DFT results

When BeF$_5$Lu (space group P4/n) is calculated with r2SCAN, of the electrons alone, at long wavelengths, the RI is 1.427 and the n$_{max}$ − n$_{min}$ is 0.008.
We ran r2SCAN, of the electrons alone on AgBr$_2$Na (space group P4/mmm) and found that its RI is 1.988 and its n$_{max}$ − n$_{min}$ is 0.003.